Calculated properties

Calculations on YThSi2 [Pmma] with DFT (r2SCAN) yield a bulk modulus of 97 GPa.